First-principles data

At the LDA level, Ru3Ge (space group C2/m) shows an E_form of 0.0 eV per atom.
According to HSE06 with spin-orbit coupling, RbCuPdSe5 (space group P2_1/m) has a calculated E_gap of 1.8 eV.
At the r2SCAN level, Ta2Co3IrGa2 (space group P-4m2) shows an RMS Fermi velocity v_F,rms of 3.62 10⁵ m/s, an a-axis plasma frequency of 2.07 eV, a plasma frequency ω_p along b of 2.07 eV and a c-axis plasma frequency of 2.30 eV.
According to r2SCAN, IrSiTe(100) (space group P2_1/c) has an ionization potential (IP) of 5.3 eV.
At the TASK level, Dy7O9F3 (space group R3) (remark: 4f levels left out) shows a calculated E_g,dir^TASK − E_g,fund^TASK of 0.00 eV.
At the r2SCAN level, the (110) surface of B2 NiAl (space group Pm-3m) (no spin) shows a surface energy per unit area of 1.8 J/m^2.
According to r2SCAN, K2TlIn3O6 (space group C2/m) has a calculated E_gap of 2.3 eV.
According to r2SCAN, BaAl4(110) (space group I4/mmm) has a surface energy per unit area of 0.9 J/m^2.